Calculated properties

With rev-vdW-DF2, we obtain for one Rh atom filling a single Co vacancy 3.0 Å beneath the Co/Si-terminated (100) facet of CoSi (remark: this method missed its lab check on pure metals) a solute segregation energy (zero at the corresponding site 4.3 Å deep, negative where this site is more stable) of -0.07 eV.